First-principles data

rhombohedral RbNa2Au3Bi2 (space group R-3m, No. 166) by SOGGA11 (remark: doubtful: the gap is so narrow that the bands may be inverted) => conduction-band effective mass 0.15 m_0
cubic Ca6SnSiNF (space group F-43m, No. 216) by r2SCAN => conduction-band effective mass 0.09 m_0
monoclinic Na6AsPS8 (space group Pm, No. 6) by LDA (remark: doubtful) => conduction-band effective mass 0.65 m_0
hexagonal potassium dichloroiodate(I) (space group P63/mmc, No. 194) by PBEsol => conduction-band effective mass 0.84 m_0
triclinic ordered CsSnBiI1.5Br4.5 (space group P1, No. 1) by r2SCAN => conduction-band effective mass 0.76 m_0
Ca4HfPtO8 (space group P2/m) by r²SCAN+rVV10 => conduction-band effective mass 1.26 m_0
monoclinic YGaI4 (space group C2/m, No. 12) by r²SCAN+rVV10 (remark: doubtful) => conduction-band effective mass 0.88 m_0
rhombohedral Na4InRh3Se8 (space group R-3m, No. 166) by HSE06 (remark: doubtful: the result may have an error that comes from the set-up or the analysis) => conduction-band effective mass 0.42 m_0